## TeS2 (space group #5)
HSE06+D3(BJ) results
calculated largest Eg near the Fermi energy: 1.888 eV
calculated highest occupied to lowest unoccupied eigenvalue gap: 1.888 eV

## CuScSrSeTe2 (space group #63), (110) slab, 11.9 Å film
HSE06 results
surface formation energy: 0.5 J/m^2

## CsCl-type RuTi, ruthenium-site arsenic, 1 in 16
r²SCAN+D3(BJ)-ATM+SOC results
remark: doubtful: it includes the strain energy of another functional's geometry
substitutional energy: 1.5 eV

## RbNaS (space group P4/nmm), Ag substituting for Na, 1 in 8
PET-OMat-S (machine-learned potential) results
substitutional energy: 1.4 eV

## HfW3N2 (space group P4mm), Bi substituting for W (site 3 of 3), 8.33% Bi
r2SCAN results
remark: doubtful: the cell's symmetry or starting geometry may have kept it from a lower structure
doped-site bond distance d_avg, averaged over the 5 nearest neighbours: 2.512 Å

## Ga6FeY2 (space group #225), (111) slab, 19.8 Å film
HSE06 results
DOS near EF (about ±0.2 eV): 0.242 states/eV per atom
electron spin polarization in an energy window around EF: 0.19 %
maximum local spin moment: 2.818 Bohr magnetons

## WTi2VC4 (space group R-3m), neutral V-on-W antisite, 32-atom cell
optB88-vdW results
DOS near EF (about ±0.4 eV): 0.399 states/eV per atom

## GaMn3 (space group #194), (10-10) slab, 4.4 Å film
PBEsol results
remark: not the ground state; doubtful: the cells may be in different spin or electronic states, so their differences needn't come from the stated change
net spin moment: 0.5 μB per atom

## MoVS3Te (space group P3m1), Cr substituting for Mo (3-fold site), 1 in 6
PBEsol+DMFT results
largest lasting magnetic moment of any d shell in the paramagnetic regime: 0.720 Bohr magnetons
largest instantaneous d-shell magnetic moment: 2.059 Bohr magnetons

## IrNb2Si2 (space group #127)
PET-OMat-S (machine-learned potential) results
c44: 107.8 GPa
Poisson's ratio νH in the Hill approximation: 0.269
polycrystalline P-wave velocity: 6.062 km/s
polycrystalline shear wave velocity: 3.406 km/s
Debye characteristic temperature from elastic data: 452.5 K

## LuSeO3Cl (space group #62), (010) slab, 3.4 Å film
PBEsol results
electron affinity χ: 2.2 eV

## beta-Y2Si2O7 (space group C2/m), Cr substituting for Si, 16.7% Cr
TASK results
total magnetization of the cell: 2 Bohr magnetons
maximum local spin moment: 1.976 Bohr magnetons

## LiGeBiTe3 (space group P3m1), neutral Te-on-Bi antisite, 24-atom cell, from the pure elements
BEEF-vdW results
remark: doubtful: it includes the strain energy of another functional's geometry
formation enthalpy: 1.4 eV

## Rb2LaBiS4 (space group P2/m), Ti substituting for La, 1 in 4
HSE06 results
remark: doubtful
calculated largest Eg near the Fermi energy: 2.112 eV

## PdMnTe2 (space group #160), tellurium-site bismuth (next to 3 Mn and 1 Pd), 1 in 14
MACE-MPA-0 (machine-learned potential) results
remark: doubtful: it includes the strain energy of another functional's geometry
substitutional energy: 1.0 eV

## Ba3Hf2ZrP6 (space group C2/m)
PBEsol results
enthalpy of formation: -1.2 eV atom⁻¹